Computed values

The (11-20) surface of Cr4AlGeC2 (P-6m2) (5.7 Å film) was studied in PBEsol, where its magnetic moment per atom equals 0.51 μB/atom.

a (001)-oriented orthorhombic CrSbS3 surface (Pnma, No. 62) (6.3 Å film) was studied in r2SCAN, where its magnetic moment per atom equals 0.60 μB/atom.

Within PBEsol, hexagonal CrAl3 (P63/mmc, No. 194) is found to have a magnetic moment per atom of 0.56 μB/atom.

tetragonal RhCo (I41/amd, No. 141) was studied in LDA, where its magnetic moment per atom equals 0.61 μB/atom.

triclinic NiTa2F12 (P-1, No. 2) was studied in HSE06, where its magnetic moment per atom equals 0.13 μB/atom.

Within PBEsol+SOC, a (110)-oriented tetragonal MnFe2Ni surface (P4mm, No. 99) (3.4 Å film) is found to have a magnetic moment per atom of 2.48 μB/atom.

monoclinic Ir2Co (C2/m, No. 12) was studied in BLYP, where its magnetic moment per atom equals 0.58 μB/atom.

Within MS0, a two-dimensional structure of monoclinic VPt2S4Te2 (C2/m, No. 12) (1 layer) (remark: doubtful) is found to have a magnetic moment per atom of 0.14 μB/atom.